monoclinic Li2FeInO4 (Pm), transition: Néel by r2SCAN fit to orders → Curie–Weiss temperature Θ_CW from exchange parameters fitted to magnetic orderings -730 K, spin-wave bandwidth (total-energy mapping method) 70 meV, spin-wave velocity (total-energy mapping) 34.8 km/s
orthorhombic PaBC (Cmcm) by r2SCAN → crystal density 11.02 g/cm³, E_hull (compound itself excluded from the hull) -60 meV atom⁻¹, energy of cohesion 7.44 eV per atom, total density of states (TDOS) at E_F 0.38 per eV per atom
cubic LiAu2Sn (Fm-3m) by r2SCAN → net magnetization 0.00 μB per atom
monoclinic YCl3 (C2/m) by r2SCAN+rVV10 → net magnetization 0.00 μB per atom
monoclinic K2PdF4 (C2/m), temperature: 300 by Boltzmann equation in PET-MAD, on a structure that the potential relaxed and DFT didn't → relative coherence contribution to the lattice thermal conductivity at room temperature (BTE, machine-learned potential) 12 %, proportion of heat-carrying phonon scattering due to 4-phonon interactions at room temperature (Peierls-Boltzmann equation, machine-learning force field) 16 %, phonon MFP at 50% of cumulative κ_L at room temperature from the Boltzmann transport equation with an MLIP 10.1 nm
YbSn3 (Pm-3m) by linear response in PBEsol → electron-phonon coupling parameter λ_el-ph 0.20
orthorhombic TiNb2 (Fmmm) by r2SCAN → net magnetization 0.00 μB per atom
SrPuCl4 (C2/c) by time-dependent LDA → energy loss at the strongest EEL peak by time-dependent density functional theory 27.2 eV